Simulation summary

hexagonal ordered Ge0.75Si0.25 (space group No. 186), -0.8% biaxial strain in the (0001) plane; GGA-PBEsol; volume: 21.8 Å³/atom